First-principles data

Compound; Symmetry; System; Functional; Remark; Result
cubic AlPt₂V; Fm-3m; in the unit cell of VNi₂Al; DFT-r2SCAN; -; "N(E) within ~0.2 eV of E_F 0.692 states/eV per atom; average Fermi velocity 3.906 10⁵ m/s; DOS spin polarization near E_F 32.24 %"
tetragonal InAg₂CaS₄; I-42m; -; vdW-DF-cx; -; formation energy from the elements -0.9 eV atom⁻¹
rhombohedral PbGa₂Br₆; R3; -4.5% biaxial strain parallel to (0001); rVV10; without LO-TO splitting; maximum zone-center phonon frequency (no LO-TO splitting) 292 cm⁻¹
triclinic NiK₄Sb₂S₈; P-1; -; DFT (LDA); without LO-TO splitting; maximum zone-center phonon frequency (no LO-TO splitting) 384 cm⁻¹
monoclinic Al₃Ta₅ZrC₃; Cm; -; PET-MAD-S 1.6 (machine-learned potential); -; "G_H 98.68 GPa; VRH Young's modulus 243.0 GPa; highest phonon frequency at q = 0 for the cell used in the calculation 644.0 cm⁻¹; ΔH_mix relative to Zr₂AlC (R3m) and Ta₂AlC (R3m) 13.18 meV atom⁻¹; VRH Poisson's ratio 0.231; speed of sound (longitudinal, polycrystalline) 5.194 km/s"
PbFCl-type SrFI; -; -; DFT-r2SCAN; -; volume 28 A^3/atom
awaruite (FeNi₃); -; -; DFT (LDA); without LO-TO splitting; maximum zone-center phonon frequency (no LO-TO splitting) 294 cm⁻¹
NaLiH4O2BrI; Pm; -; DFT-r2SCAN; -; "lowest q = 0 optical phonon frequency ν_opt (minus sign if imaginary) -38.96 cm⁻¹; mean electronic dielectric constant ε_∞ 2.766; directionally averaged long-wavelength refractive index 1.663"
tetragonal GaIn₅Co₄Mn₂; I4/mmm; -; SevenNet-l3i5 (machine-learned potential); -; "S-wave velocity of the polycrystalline material 1.643 km/s; Θ_D (elastic) 221.3 K"
monoclinic ScGe₂SbTe₅; Cm; -; DFT-PBEsol; -; lowest q = 0 optical phonon frequency ν_opt (minus sign if imaginary) 11.49 cm⁻¹
hexagonal LaC₈; P6/mmm; -; r2SCAN+rVV10; -; volume 11 A^3/atom
tetragonal GaKMg₂S₄; I-42m; -; DFT-PBEsol; -; "lowest q = 0 optical phonon frequency ν_opt (minus sign if imaginary) 96.45 cm⁻¹; mean electronic dielectric constant ε_∞ 4.672; directionally averaged long-wavelength refractive index 2.162; birefringence n_∥ − n_⊥ relative to the optic axis -0.050"
monoclinic Pb₃GaIn₂Zn₂Sr₂; C2; -; DFT-r2SCAN; without LO-TO splitting; maximum zone-center phonon frequency (no LO-TO splitting) 188 cm⁻¹
C5Si3; Amm2; -; WC; -; N(E) within ~0.2 eV of E_F 0.066 states/eV per atom
Mo3Ir; Pm-3n; -2% uniaxial strain along [111]; DFT-r2SCAN; -; "N(E) within ~0.2 eV of E_F 1.038 states/eV per atom; strain-induced change in total energy 5.256 meV atom⁻¹; uniaxial stress (tension positive) -5.442 GPa"
Al2CO; P-4m2; -; DFT-PBEsol; without LO-TO splitting; maximum zone-center phonon frequency (no LO-TO splitting) 797 cm⁻¹